Simulation summary

With rev-vdW-DF2, we obtain for the band of the rock of CH3 bonded to Si (the highest in wavenumber of 3 such; 3 modes per cell) at the reacting site after the step SiHMe3 → SiMe3* + H* on bare Ir(111) surface (slab model with a cell area of 1.0 nm²) (remark: not checked against measurements; the product may have lower forms) an I_IR per cell (E ⊥ surface) of 62 km/mol.

Calculations on the band of the O-H stretch of weakly hydrogen-bonded OH bonded to Si (one mode per cell) at the reacting site after the step O-H* + MoO2Cl2 → O-MoO2Cl* + HCl on OH-modified Si(111) with one Si–OH bond at every surface Si atom (slab model with a cell area of 1.2 nm²) with PBEsol (remark: not checked against measurements; an idealized termination; the product may have lower forms; rough, from few k-points) yield an infrared band strength per cell, summed over the two in-plane axes of 420 km/mol.